Within r2SCAN+rVV10, monoclinic CH3CoNa3O7P2 (110) (P21/m) (H termination above NaO (out of NaHO2) and O, from the bulk band edges) is found to have a conduction band minimum below the vacuum level of 1.86 eV.
Within HSE06, monoclinic Ba6Te2Se3S (100) (C2/m) (Ba2TeSe termination above Ba2SeS, from the bulk band edges) is found to have a conduction band minimum below the vacuum level of 2.50 eV.
The (111) surface of Ca2GaNbO6 (C2/m) (ending in half a plane of O over half a plane of O and O, from the bulk band edges) was studied in r2SCAN, where its conduction band minimum below the vacuum level equals 3.18 eV.
Within r2SCAN+U+rVV10, monoclinic Mn(H2PO4)2·2H2O (011) (P21/c) (half a plane of H4O2 termination above O, PO, H, HO, O, half a plane of H4O2 and H, from the bulk band edges) is found to have a conduction band minimum below the vacuum level of 0.88 eV.
monoclinic TbNbO4 (11-1) (C2/c) (O termination above Tb, from the bulk band edges) was studied in HSE06 (remark: 4f levels left out), where its conduction band minimum below the vacuum level equals 1.35 eV.
Within r2SCAN+U+rVV10, monoclinic Co(OH)2 (001) (C2/m) (H termination above O, from the bulk band edges) is found to have a conduction band minimum below the vacuum level of 0.12 eV.
α-CaAlF5 (110) (C2/c) (F termination above F and F, from the bulk band edges) was studied in HSE06, where its conduction band minimum below the vacuum level equals 4.31 eV.
The (311) surface of NdN (Fm-3m) (ending in half a plane of Nd over N, from the bulk band edges) was studied in r2SCAN (remark: 4f levels left out), where its conduction band minimum below the vacuum level equals 2.30 eV.
monoclinic Ca2P2S6 (100) (P21/c) (S termination above S and Ca, from the bulk band edges) was studied in HSE06, where its conduction band minimum below the vacuum level equals 2.49 eV.
Within r2SCAN, α-Ge3N4 (0001) (3 N termination above 3 Ge, from the bulk band edges) is found to have a conduction band minimum below the vacuum level of 4.01 eV.
Within r2SCAN, tetragonal Gd2Mo3O12 (201) (P-421m) (O (out of 3 O) termination above O, O, Gd, 2 O (out of 3 O) and O, from the bulk band edges) is found to have a conduction band minimum below the vacuum level of 4.02 eV.
The (001) surface of BaZn2O3 (Immm) (ending in Zn over O, from the bulk band edges) was studied in r2SCAN, where its conduction band minimum below the vacuum level equals 2.71 eV.
monoclinic SrCu(SeO3)2 (100) (C2/c) (O termination above Se, from the bulk band edges) was studied in HSE06, where its conduction band minimum below the vacuum level equals 3.25 eV.
Within r2SCAN, rhombohedral Ti2Ru3As2 (10-11) (R3m) (half a plane of As termination above Ru, Ti, Ru, As and Ru, from the bulk band edges) is found to have a conduction band minimum below the vacuum level of 3.52 eV.
Within r2SCAN, orthorhombic perovskite SrPbO3 (100) (2 O termination above SrO, from the bulk band edges) is found to have a conduction band minimum below the vacuum level of 5.66 eV.
Within r2SCAN+rVV10, the (001) surface of Cs2GeSe3 (C2/m) (ending in Se over Cs, from the bulk band edges) is found to have a conduction band minimum below the vacuum level of 2.80 eV.
Within r2SCAN, the (130) surface of LiWSbO6 (Pbcn) (ending in half a plane of O over half a plane of O and O, from the bulk band edges) is found to have a conduction band minimum below the vacuum level of 5.43 eV.
triclinic K3Os(SO2)(CN)4·H2O (010) (P-1) (ONH termination above H, from the bulk band edges) was studied in r2SCAN+rVV10, where its conduction band minimum below the vacuum level equals 3.07 eV.
orthorhombic Mg3V2O8 (110) (Cmce) (O termination above half a plane of O and MgVO, from the bulk band edges) was studied in r2SCAN, where its conduction band minimum below the vacuum level equals 4.50 eV.
Within r2SCAN, tetragonal Al2AsP (112) (P-4m2) (Al2AsP termination above Al2AsP, from the bulk band edges) is found to have a conduction band minimum below the vacuum level of 4.15 eV.
monoclinic HfGe2O6 (100) (C2/c) (O termination above Ge, O and O, from the bulk band edges) was studied in r2SCAN, where its conduction band minimum below the vacuum level equals 3.79 eV.
monoclinic C5H6N3NaO7 (100) (P21/m) (2 H termination above H2O4, from the bulk band edges) was studied in HSE06, where its conduction band minimum below the vacuum level equals 3.50 eV.
Within HSE06, orthorhombic TeF4 (100) (P212121) (F termination above F (out of TeF), F, Te (out of TeF), F and F, from the bulk band edges) is found to have a conduction band minimum below the vacuum level of 4.00 eV.
monoclinic Fe(TeO3)F (011) (P21/c) (F termination above F and TeO, from the bulk band edges) was studied in r2SCAN+U, where its conduction band minimum below the vacuum level equals 5.44 eV.